{"compound": "Al diffusion along the coincidence interface of Cu(111) with C-terminated 3C-SiC(-1-1-1)", "system": "matched at 13:9 surface cells, rotated by 13.9°, SiC strained by -1.4% and -1.4%", "method": "DFT (r2SCAN)", "remark": "this method missed its lab check; an idealized interface", "activation energy Q for diffusion parallel to [-101], incl. any defect formation [eV]": 1.01, "activation energy Q for diffusion parallel to [1-21], incl. any defect formation [eV]": 1.01, "activation energy in the easiest direction minus the bulk value [eV]": -0.87, "activation energy in the easiest direction minus the bulk value, plus the segregation energy [eV]": -1.15}
{"compound": "grain boundary diffusion of Sb along the Σ5 (310)[001] symmetric tilt grain boundary in fcc Cu", "method": "RPBE", "remark": "the same calculation in r2SCAN missed its lab check", "activation energy Q for diffusion parallel to [001], incl. any defect formation [eV]": 1.18, "activation energy Q for diffusion parallel to [1-30], incl. any defect formation [eV]": 1.27}
{"compound": "Cu GB diffusion in fcc Al (along the Σ7 (321)[-111] symmetric tilt GB)", "method": "DFT (r2SCAN)", "remark": "this method missed its lab check", "activation energy Q for diffusion parallel to [-111], incl. any defect formation [eV]": 1.10, "activation energy Q for diffusion parallel to [1-45], incl. any defect formation [eV]": 1.10, "activation energy in the easiest direction minus the bulk value [eV]": -0.28, "activation energy in the easiest direction minus the bulk value, plus the segregation energy [eV]": -0.73}
{"compound": "bulk diffusion of Re in fcc Ir", "method": "RPBE", "remark": "the same calculation in r2SCAN missed its lab check; not relaxed in its magnetic state", "Q = E_f + E_m (E_f = 0 if no defect must form) [eV]": 4.78}
{"compound": "grain boundary diffusion of Ti in bcc Mo along the Σ5(310)[001] symmetric tilt boundary", "method": "DFT (PBEsol)", "remark": "the same calculation in r2SCAN missed its lab check", "activation energy Q for diffusion parallel to [001], incl. any defect formation [eV]": 2.85, "activation energy Q for diffusion parallel to [1-30], incl. any defect formation [eV]": 3.25, "activation energy in the easiest direction minus the bulk value [eV]": -1.53, "activation energy in the easiest direction minus the bulk value, plus the segregation energy [eV]": -1.47}
{"compound": "self-diffusion along the boundary of an hcp Ti (11-21)[1-100] symmetric tilt bicrystal", "method": "DFT (PBEsol)", "remark": "the same calculation in r2SCAN missed its lab check", "activation energy Q for diffusion parallel to [1-100], incl. any defect formation [eV]": 1.76, "activation energy Q for diffusion parallel to [11-2-6], incl. any defect formation [eV]": 1.76}
{"compound": "N diffusion in bulk hcp Ru", "method": "RPBE", "remark": "the same calculation in r2SCAN missed its lab check", "Q = E_f + E_m (E_f = 0 if no defect must form) [eV]": 0.88}
{"compound": "W self-diffusion along the Σ7 (321)[-111] symmetric tilt grain boundary in bcc W", "method": "DFT (r2SCAN)", "remark": "this method missed its lab check", "activation energy Q for diffusion parallel to [-111], incl. any defect formation [eV]": 3.04, "activation energy Q for diffusion parallel to [1-45], incl. any defect formation [eV]": 4.07, "activation energy in the easiest direction minus the bulk value [eV]": -2.44}
{"compound": "Ru self-diffusion along the coincidence interface of Ru(0001) with Si-terminated 3C-SiC(111)", "system": "matched at 4:3 surface cells, rotated by 30°, SiC strained by 1.4% and 1.4%", "method": "RPBE", "remark": "the same calculation in r2SCAN missed its lab check; an idealized interface", "activation energy Q for diffusion parallel to [2-1-10], incl. any defect formation [eV]": 3.38, "activation energy Q for diffusion parallel to [01-10], incl. any defect formation [eV]": 3.38, "activation energy in the easiest direction minus the bulk value [eV]": -1.52}
{"compound": "bulk diffusion of S in fcc Ag", "method": "RPBE", "remark": "the same calculation in r2SCAN missed its lab check", "Q = E_f + E_m (E_f = 0 if no defect must form) [eV]": 0.90}
{"compound": "bulk diffusion of Ag in fcc Au", "method": "DFT (PBEsol)", "remark": "the same calculation in r2SCAN missed its lab check", "Q = E_f + E_m (E_f = 0 if no defect must form) [eV]": 1.30}
{"compound": "Cu self-diffusion along the coincidence interface of Cu(111) with N-terminated wurtzite AlN(000-1)", "system": "matched at 13:9 surface cells, rotated by 13.9°, AlN strained by -2.2% and -2.2%", "method": "DFT (PBEsol)", "remark": "the same calculation in r2SCAN missed its lab check; an idealized interface", "activation energy Q for diffusion parallel to [-101], incl. any defect formation [eV]": 0.44, "activation energy Q for diffusion parallel to [1-21], incl. any defect formation [eV]": 0.44, "activation energy in the easiest direction minus the bulk value [eV]": -1.63}
{"compound": "grain boundary diffusion of O along the Σ5 (210)[001] symmetric tilt grain boundary in fcc Rh", "method": "RPBE", "remark": "the same calculation in r2SCAN missed its lab check", "activation energy Q for diffusion parallel to [001], incl. any defect formation [eV]": 0.66, "activation energy Q for diffusion parallel to [1-20], incl. any defect formation [eV]": 0.93, "activation energy in the easiest direction minus the bulk value [eV]": -0.67, "activation energy in the easiest direction minus the bulk value, plus the segregation energy [eV]": -2.04}
{"compound": "Cl diffusion along the coincidence interface of Mo(110) with Ti-terminated TiN(111)", "system": "matched at 14:13 surface cells, rotated by 0.8°, TiN strained by 0.2% and -2.7%", "method": "DFT (r2SCAN)", "remark": "this method missed its lab check; an idealized interface", "activation energy Q for diffusion parallel to [-111], incl. any defect formation [eV]": 2.64, "activation energy Q for diffusion parallel to [1-12], incl. any defect formation [eV]": 2.64, "activation energy in the easiest direction minus the bulk value [eV]": -0.43, "activation energy in the easiest direction minus the bulk value, plus the segregation energy [eV]": -2.06}
{"compound": "Al self-diffusion along the coincidence interface of Al(111) with Ti-terminated TiN(111)", "system": "matched at 13:12 surface cells, rotated by 16.1°, TiN strained by -1.7% and -1.7%", "method": "DFT (PBEsol)", "remark": "the same calculation in r2SCAN missed its lab check; an idealized interface", "activation energy Q for diffusion parallel to [-101], incl. any defect formation [eV]": 1.08, "activation energy Q for diffusion parallel to [1-21], incl. any defect formation [eV]": 1.08, "activation energy in the easiest direction minus the bulk value [eV]": -0.31}
{"compound": "Rh self-diffusion along the coincidence interface of Rh(111) with Si-terminated 3C-SiC(111)", "system": "matched at 4:3 surface cells, rotated by 30°, SiC strained by 0.7% and 0.7%", "method": "DFT (PBEsol)", "remark": "the same calculation in r2SCAN missed its lab check; an idealized interface; may depend on the cell's width", "activation energy Q for diffusion parallel to [-101], incl. any defect formation [eV]": 3.35, "activation energy Q for diffusion parallel to [1-21], incl. any defect formation [eV]": 3.35}
{"compound": "interfacial diffusion of N along the Ti-terminated Rh(111)–TiN(111) coincidence boundary", "system": "matched at 16:13 surface cells, rotated by 13.9°, TiN strained by -0.4% and -0.4%", "method": "DFT (r2SCAN)", "remark": "this method missed its lab check; an idealized interface", "activation energy Q for diffusion parallel to [-101], incl. any defect formation [eV]": 2.10, "activation energy Q for diffusion parallel to [1-21], incl. any defect formation [eV]": 2.10, "activation energy in the easiest direction minus the bulk value [eV]": 0.86, "activation energy in the easiest direction minus the bulk value, plus the segregation energy [eV]": -1.17}
{"compound": "O diffusion along the coincidence interface of Rh(111) with O-terminated α-quartz SiO2(0001)", "system": "matched at 13:4 surface cells, rotated by 13.9°, SiO2 strained by -1.5% and -1.5%", "method": "RPBE", "remark": "the same calculation in r2SCAN missed its lab check; an idealized interface", "activation energy Q for diffusion parallel to [-101], incl. any defect formation [eV]": 1.86, "activation energy Q for diffusion parallel to [1-21], incl. any defect formation [eV]": 1.86, "activation energy in the easiest direction minus the bulk value [eV]": 0.53, "activation energy in the easiest direction minus the bulk value, plus the segregation energy [eV]": -1.57}